Compound, Space group, System, Functional, Remark, Defect formation energy [eV]
Cs2PtCl2Br2, Pmm2, "Pt_Br^{0} defect, 28-atom simulation cell, with respect to the elemental phases", DFT (LDA), doubtful: it includes the strain energy of another functional's geometry, 5.76
K4RuN6O12, R-3, "Vac_O^{0} defect (4-fold site), 46-atom simulation cell, with respect to the elemental phases", DFT-PBEsol, -, 2.55